Crystal	Symmetry	Case	Theory	Remark	Result
F-terminated m-ZrO2(-111) (18.0 F nm⁻²)	-	top Zr atom (originally bonded to already come out onto the surface, 6.4 Å from its site, and has 6 F), in a rebuilt form of the surface, 1.33 nm² cell	r2SCAN+rVV10	the surface has many rebuilt forms, and lower ones may exist; the surface is metastable, as it has a lower form	Bader atomic charge of Zr 2.82 e; smallest bond length linking the zirconium atom to the surface 2.21 Å
β-phase ZrF4(100)	-	top Zr atom (originally bonded to 6 F) carrying 4 Cl (the surface has 4 F fewer), 1.54 nm² cell	r2SCAN+rVV10	a state may be metastable	Bader atomic charge of Zr 2.61 e; net Bader charge of all ligands -2.42 e; outward relaxation of the Zr atom 0.14 Å; smallest bond length linking the zirconium atom to the surface 2.07 Å; number of bonds still linking the Zr atom to the surface 3
Zr_Mo-V_S defect pair in a free-standing 2H-MoS2 monolayer	-	-	HSE06	such sites, shapes and spins missed their lab check	Bader partial charge on the Zr atom, cell charge -1 1.85 e; net magnetic moment from spin at q = -2 0.0 Bohr magnetons; Zr–S bond length to the nearest neighbor (q = -2) 2.50 Å; Bader partial charge on the Zr atom, cell charge -2 1.83 e
GaAl7N8	Cm	Zr on Ga's site, an ordered alloy	r²SCAN	-	Bader charge of the Zr atom in charge state +1 2.31 e